| crystal | functional | Vickers hardness (empirical estimate) [GPa] | longitudinal speed of sound in a polycrystal [km/s] | transverse speed of sound in a polycrystal [km/s] | elastic Debye temperature [K] | measured |
|---|---|---|---|---|---|---|
| GaAs | PET-OMAD-S (machine-learned potential) | 5.676 | 4.639 | 2.666 | 311.3 | Knoop hardness = 750 kgf/mm² (300 K), longitudinal speed of sound = 5150 m/s, transverse speed of sound = 3.35 km/s (single crystal, 300 K, piezoelectrically active shear mode), Debye temperature = 345 K (cubic, 300 K) |
| GaSb | DFT (PBEsol) | 4.666 | 4.088 | 2.356 | 254.8 | hardness = 450 kgf/mm² (zincblende), longitudinal speed of sound = 4.26 km/s (298 K), transverse speed of sound = 2.52 km/s, Debye temperature = 266 K |